Calculated properties

## RuAl (Pm-3m), point defect Mg(Ru)
r2SCAN meta-GGA results
relaxation volume (216-site supercell): 5.7 Å³
distance from the defect atom to the nearest Al atom: 2.73 Å
Bader charge of the Mg defect atom: 1.57 e

## wurtzite BeO (P6_3mc), point defect B(Be), in its lowest form at each charge
r2SCAN meta-GGA results
remark: not checked against measurements
relaxation volume (charge +1, Fermi level at the valence band top): -2.3 Å³
relaxation volume (charge +1, Fermi level at the conduction band bottom): 5.6 Å³
slope of the formation energy with tensile biaxial strain in the (001) plane (charge +1, Fermi level at the valence band top): 111 meV/%
slope of the formation energy with tensile strain under uniaxial stress along [100] (charge +1, Fermi level at the valence band top): 42 meV/%

## beta-Si3N4, point defect Rh(Si), in its lowest form at each charge
HSE06 hybrid DFT results
remark: not checked against measurements
relaxation volume (charge -1, Fermi level at the valence band top): 8.6 Å³
relaxation volume (charge -1, Fermi level at the conduction band bottom): 6.4 Å³

## face-centered cubic Pt, point defect Ge(Pt)
RPBE results
remark: the same calculation in PBEsol missed its lab check
relaxation volume: -0.3 Å³
slope of the formation energy with tensile biaxial strain in the (111) plane: 3 meV/%
slope of the formation energy with tensile strain under uniaxial stress along [100]: 1 meV/%

## OsAl (Pm-3m), interstitial Al, Al-Al dumbbell on Al's site, oriented about ⟨110⟩
r2SCAN meta-GGA results
relaxation volume (108-site supercell): 22.7 Å³

## hexagonal GaN, point defect Ir(i), in its lowest form at each charge
r2SCAN meta-GGA results
remark: not checked against measurements
relaxation volume (charge 0): 23.3 Å³
slope of the formation energy with tensile biaxial strain in the (001) plane (charge 0): -441 meV/%
slope of the formation energy with tensile strain under uniaxial stress along [100] (charge 0, minimum over orientations): -183 meV/%
slope of the formation energy with tensile strain under uniaxial stress along [100] (charge 0, maximum over orientations): -81 meV/%

## β-Ga2O3 (C2/m), Li on Ga's site, in its lowest form at each charge
r2SCAN meta-GGA results
remark: not checked against measurements
relaxation volume (charge -2, Fermi level at the valence band top): 3.3 Å³
relaxation volume (charge -2, Fermi level at the conduction band bottom): -11.1 Å³
slope of the formation energy with tensile biaxial strain in the (001) plane (charge -2, Fermi level at the valence band top): -51 meV/%
slope of the formation energy with tensile strain under uniaxial stress along [100] (charge -2, Fermi level at the valence band top): -9 meV/%

## Nb (Im-3m), point defect Y(Nb)
r2SCAN meta-GGA results
relaxation volume (216-site supercell): 9.7 Å³
distance from the defect atom to the nearest Nb atom: 3.00 Å
Bader charge of the Y defect atom: 1.14 e

## cubic Y2O3, point defect N(O), in its lowest form at each charge
r2SCAN meta-GGA results
remark: not checked against measurements
relaxation volume (charge -1, Fermi level at the valence band top): 4.0 Å³
relaxation volume (charge -1, Fermi level at the conduction band bottom): -0.4 Å³
slope of the formation energy with tensile biaxial strain in the (001) plane (charge -1, Fermi level at the valence band top, minimum over orientations): -42 meV/%
slope of the formation energy with tensile biaxial strain in the (001) plane (charge -1, Fermi level at the valence band top, maximum over orientations): -32 meV/%
slope of the formation energy with tensile strain under uniaxial stress along [110] (charge -1, Fermi level at the valence band top, minimum over orientations): -27 meV/%
slope of the formation energy with tensile strain under uniaxial stress along [110] (charge -1, Fermi level at the valence band top, maximum over orientations): -3 meV/%

## NbSi2 (P6222), Ti on Si's site
r2SCAN meta-GGA results
relaxation volume (243-site supercell): 5.9 Å³
distance from the defect atom to the nearest Si atom: 2.62 Å
displacement of the Ti defect atom from the center of its site: 0.08 Å
Bader charge of the Ti defect atom: 1.17 e

## body-centered cubic W, V(W)–Ti(W) complex, in the lowest form on its migration path
r2SCAN meta-GGA results
remark: a rival form or path lies close; the same calculation in PBEsol missed its lab check
relaxation volume: -5.9 Å³

## rock-salt TaC (Fm-3m), In on Ta's site
r2SCAN meta-GGA results
remark: not checked against measurements
relaxation volume: 4.2 Å³
slope of the formation energy with tensile biaxial strain in the (001) plane: -146 meV/%
slope of the formation energy with tensile strain under uniaxial stress along [100]: -62 meV/%

## theta-Al2O3 (C2/m), V(O)–V(Al) complex, in its lowest form at each charge
r2SCAN meta-GGA results
remark: not checked against measurements
relaxation volume (charge 0): -3.7 Å³

## Rh (Fm-3m), point defect Be(Rh)
r2SCAN meta-GGA results
relaxation volume (216-site supercell): -3.9 Å³
distance from the defect atom to the nearest Rh atom: 2.65 Å
Bader charge of the Be defect atom: 1.49 e

## zincblende AlAs (F-43m), point defect C(As), in its lowest form at each charge
r2SCAN meta-GGA results
remark: not checked against measurements
relaxation volume (charge -1, Fermi level at the valence band top): -28.7 Å³
relaxation volume (charge -1, Fermi level at the conduction band bottom): -25.6 Å³
slope of the formation energy with tensile biaxial strain in the (001) plane (charge -1, Fermi level at the valence band top): 142 meV/%
slope of the formation energy with tensile strain under uniaxial stress along [110] (charge -1, Fermi level at the valence band top): 70 meV/%

## wurtzite AlN (P63mc), Al on N's site, in its lowest form at each charge
DD-r2SCAN results
remark: not checked against measurements
relaxation volume (charge 0): 20.0 Å³
slope of the formation energy with tensile biaxial strain in the (001) plane (charge 0): -322 meV/%
slope of the formation energy with tensile strain under uniaxial stress along [100] (charge 0): -115 meV/%

## Ta (Im-3m), Ti on Ta's site
r2SCAN meta-GGA results
relaxation volume (216-site supercell): -1.0 Å³
distance from the defect atom to the nearest Ta atom: 2.87 Å
Bader charge of the Ti defect atom: 1.05 e

## zincblende SiGe, point defect Co(Si), an ordered alloy, in its lowest form at each charge
DD-r2SCAN results
remark: not checked against measurements
relaxation volume (charge -1, Fermi level at the valence band top): -1.4 Å³
relaxation volume (charge -1, Fermi level at the conduction band bottom): 1.3 Å³
slope of the formation energy with tensile biaxial strain in the (001) plane (charge -1, Fermi level at the valence band top, minimum over orientations): -10 meV/%
slope of the formation energy with tensile biaxial strain in the (001) plane (charge -1, Fermi level at the valence band top, maximum over orientations): 48 meV/%
slope of the formation energy with tensile strain under uniaxial stress along [110] (charge -1, Fermi level at the valence band top, minimum over orientations): -5 meV/%
slope of the formation energy with tensile strain under uniaxial stress along [110] (charge -1, Fermi level at the valence band top, maximum over orientations): 23 meV/%

## BN (F-43m), point defect Fe(B), in its lowest form at each charge
HSE06 hybrid DFT results
remark: not checked against measurements
relaxation volume (charge +1, Fermi level at the valence band top): 7.5 Å³
relaxation volume (charge +1, Fermi level at the conduction band bottom): 8.0 Å³
slope of the formation energy with tensile biaxial strain in the (001) plane (charge +1, Fermi level at the valence band top): -295 meV/%
slope of the formation energy with tensile strain under uniaxial stress along [110] (charge +1, Fermi level at the valence band top): -149 meV/%

## RhSi (Pnma), point defect Pt(Si)
r2SCAN meta-GGA results
relaxation volume (192-site supercell): 5.9 Å³
distance from the defect atom to the nearest Si atom: 2.42 Å
displacement of the Pt defect atom from the center of its site: 0.17 Å
Bader charge of the Pt defect atom: -0.86 e

## cassiterite (SnO2), point defect Mn(Sn), in its lowest form at each charge
HSE06 hybrid DFT results
remark: not checked against measurements
relaxation volume (charge 0): -8.8 Å³

## bcc Mo, V(Mo)–In(Mo) complex, in the lowest form on its migration path
GGA-PBEsol results
remark: this method missed its lab check
relaxation volume: -2.4 Å³

## B20 CoSi (P2_13), point defect Sb(Si)
r2SCAN meta-GGA results
remark: a doubtful electronic state; not checked against measurements
relaxation volume: 9.7 Å³
slope of the formation energy with tensile biaxial strain in the (001) plane: -184 meV/%
slope of the formation energy with tensile strain under uniaxial stress along [100]: -67 meV/%

## 3C-SiC (F-43m), Be on Si's site, in its lowest form at each charge
DD-r2SCAN results
remark: not checked against measurements
relaxation volume (charge -1, Fermi level at the valence band top): 0.3 Å³
relaxation volume (charge -1, Fermi level at the conduction band bottom): 0.6 Å³
slope of the formation energy with tensile biaxial strain in the (001) plane (charge -1, Fermi level at the valence band top): -6 meV/%
slope of the formation energy with tensile strain under uniaxial stress along [110] (charge -1, Fermi level at the valence band top, minimum over orientations): -7 meV/%
slope of the formation energy with tensile strain under uniaxial stress along [110] (charge -1, Fermi level at the valence band top, maximum over orientations): 1 meV/%

## C (Fd-3m), interstitial Mn, in the lowest form on its migration path
HSE06 hybrid DFT results
remark: the same calculation in r2SCAN missed its lab check
relaxation volume (charge 0): 15.6 Å³

## VC (Fm-3m), H bound to the V vacancy, H next to 5 V, host C displaced off the lattice sites
r2SCAN meta-GGA results
remark: run without spin, though r2SCAN would give the crystal moments; rough, from a coarse k-mesh
relaxation volume: -0.3 Å³

## CoSi2 (Fm-3m), point defect Nb(i)
r2SCAN meta-GGA results
relaxation volume (192-site supercell): 17.9 Å³
distance from the defect atom to the nearest Si atom: 2.51 Å
Bader charge of the Nb defect atom: 1.00 e

## Al2Ti (Cmmm), point defect V(Al), the 4j Al site, with the a axis shorter than b
r2SCAN meta-GGA results
relaxation volume (216-site supercell): -2.9 Å³
distance from the vacant site to the nearest Al atom: 2.65 Å

## Ag (Fm-3m), point defect Ar(Ag)
r2SCAN meta-GGA results
relaxation volume (216-site supercell): 14.0 Å³
distance from the defect atom to the nearest Ag atom: 3.01 Å
Bader charge of the Ar defect atom: -0.09 e

## hcp Ru, point defect Hf(Ru)
GGA-PBEsol results
remark: this method missed its lab check
relaxation volume: 6.0 Å³
slope of the formation energy with tensile biaxial strain in the (001) plane: -148 meV/%
slope of the formation energy with tensile strain under uniaxial stress along [100]: -55 meV/%

## InGaZnO4 (P2/m), point defect Nb(Ga), with its cations ordered, in its lowest form at each charge
DD-r2SCAN results
remark: not checked against measurements
relaxation volume (charge +2, Fermi level at the valence band top): 12.0 Å³
relaxation volume (charge +2, Fermi level at the conduction band bottom): 19.3 Å³
slope of the formation energy with tensile biaxial strain in the (001) plane (charge +2, Fermi level at the valence band top): 96 meV/%
slope of the formation energy with tensile strain under uniaxial stress along [100] (charge +2, Fermi level at the valence band top): 13 meV/%

## wurtzite ZnO (P6_3mc), point defect V(O), in its lowest form at each charge
HSE06 hybrid DFT results
remark: not checked against measurements
relaxation volume (charge +2, Fermi level at the valence band top): 14.6 Å³
relaxation volume (charge +2, Fermi level at the conduction band bottom): 19.8 Å³
slope of the formation energy with tensile biaxial strain in the (001) plane (charge +2, Fermi level at the valence band top): -181 meV/%
slope of the formation energy with tensile strain under uniaxial stress along [100] (charge +2, Fermi level at the valence band top): -51 meV/%